Calculated properties

Crystal & Space group & Case & Functional & Remark & Result \\
\hline
Ga2TeSe & P3m1 & sheet, 4 layers & r2SCAN+D3(BJ) & - & CBM depth below vacuum 3.9 eV \\
Mg2PtSi & P63/mmc & (10-10) surface, 7.4 Å film & DFT (LDA) & doubtful: the k-mesh, or the interpolation on it, may be too coarse & DOS within ~0.2 eV of E_F 0.436 states/eV per atom \\
B2 TlMg & Pm3̄m & - & DFT-r2SCAN & - & DOS within ~0.4 eV of E_F 0.333 states/eV per atom \\
SiO2 & - & (100) film, about 10 Å thick, with Se for the outermost O & revPBE & - & DOS within ~0.2 eV of E_F 0.067 states/eV per atom \\
Ge2BiSb3Te8 & Pm & neutral Cu interstitial, 28-atom cell & AM05 & - & computed energy gap between occupied and unoccupied states 0.000 eV \\
rhombohedral Ge₂Si₅ & R3m & gallium substituting for silicon (site 3 of 10), 1 in 30 & DFT-PBEsol & - & energy of substitution 0.5 eV \\
HfMoCN & P3m1 & - & DFT-PBE & - & DOS within ~0.4 eV of E_F 0.367 states/eV per atom \\
HfZrC2 & R-3m & (10-10) surface, 3.8 Å film & DFT-PBE & - & E_vac − E_VBM 3.6 eV \\
monoclinic Al₆P₂As₃Sb (0 1 0) surface & Cm & 18.2 Å film & PW91 & doubtful: it includes the strain energy of another functional's geometry & surface energy γ 0.7 J/m² \\
orthorhombic BTO & Cmm2 & neutral titanium self-interstitial, under +2.4% of biaxial strain in the (110) plane, 30-atom cell & DFT-PBE & doubtful: the moment doesn't fit the electron count, so bands are partly filled on this k-mesh & cell spin magnetic moment 2.439 μB; max. atomic spin moment m_s 0.838 μB \\
rhombohedral CoRh (112̄0) surface & R3̄m & 7.8 Å film & DFT-PBEsol & - & DOS within ~0.2 eV of E_F 1.529 states/eV per atom; spin polarisation of the electronic states near the Fermi level -19.60 %; max. atomic spin moment m_s 1.899 μB \\
In6N2As3Sb & P3m1 & neutral As vacancy (site 3 of 3), 36-atom cell & DFT (LDA) & - & mean outward relaxation of the nearest neighbours around the defect -0.450 Å; maximum host-atom displacement Δr_max 0.661 Å \\
rhombohedral ordered AlP₀.₄As₀.₆ (112̄0) surface & R3m & 4.0 Å film & DFT-PBE & - & surface energy γ 0.6 J/m² \\
monoclinic SnHf₂S₆ & C2/m & - & optB88-vdW & - & computed minimum direct band gap 1.164 eV \\
orthorhombic CrTaHfN₃ (0 1 0) surface & Imm2 & 8.7 Å film & DFT-PBEsol & - & work function φ 3.1 eV \\
monoclinic Ti₂SnO₆ & C2 & - & DFT-PBE & - & E_form -2.4 eV atom⁻¹ \\